Computed values

Formula; Symmetry; Method; Incompressibility [GPa]
tetragonal SnPbTi2O6; P4mm; DFT-PBE; 62